Calculated properties

Formula  Space group  Case  Functional  Remark  Result
bixbyite In<sub>2</sub>O<sub>3</sub>  Ia-3  O-site Se (Se<sub>O</sub>), neutral, 1e20 defects/cm³, 300 K, relaxation-time approximation  PBEsol (partly with r2SCAN force constants) + T-matrix and Boltzmann transport  the same calculation in r2SCAN missed its lab check  phonon frequency (below which 50% of the heat is carried) 1.2 THz; phonon mean free path (below which 50% of the heat is carried) 180 nm
polar orthorhombic Pca2₁ ZrO<sub>2</sub> with La on an Zr site paired with a vacant O site at the 180° domain wall on (010)  -  with the tetragonal pattern reversed and the polar layers in register, which is locally Pbca, charge +1, defect at (0, 0, 0) and (-0.25, -0.25, -0.25) of the non-polar parent's cell, 3-fold O site, one defect per 54 Å² of wall  r2SCAN on r2SCAN+rVV10 geometries  not checked against measurements; the defect changes its form as the wall passes; a layer can be half reversed, so the wall's places are only nominal; uncorrected for its images' field, which can attract the wall  binding energy to the wall (positive if they attract) -0.019 eV